Calculated properties

| formula | space group | system | theory | remark | isotropic hyperfine constant a_iso of tellurium-125 [MHz] | anisotropic ¹²⁵Te hyperfine constant b (A∥ = a + 2b) [MHz] |
|---|---|---|---|---|---|---|
| diamond cubic Si | #227 | C_Si–Te_Si, charge +1, spin 1/2, about C3v symmetry, nucleus: Te with 3 Si at 2.58 Å, part of the defect, 2.97 Å from the atom with the most spin | DD-PBE0 on HSE06 geometries | sensitive to the k-mesh; rough, as it's sensitive to the k-mesh; the isotropic part lacks core polarization | -1392 | -39.2 |